Calculated properties

Crystal; Symmetry; Method; Remark; Result
trigonal ZrSc₂Y₂P₃; P3̄m1, no. 164; r²SCAN+rVV10; the magnetic order is undecided; magnetization M 0.1 μ_B/atom
triclinic SbSe₃; P1̄, no. 2; r²SCAN+rVV10; -; magnetization M 0.0 μ_B/atom
V3W5Cu2; Pbcm; r2SCAN meta-GGA; the magnetic order is undecided; "largest site-resolved magnetic moment 0.86 μ_B; spontaneous magnetization 0.04 T; abs(P(EF)) 9 %; energy gain of the FM state over the most stable alternative spin configuration 1 meV per magnetic atom"
triclinic Ti₂BiO₆; P1̄, no. 2; r²SCAN+rVV10; -; formation energy per atom -2.6 eV/atom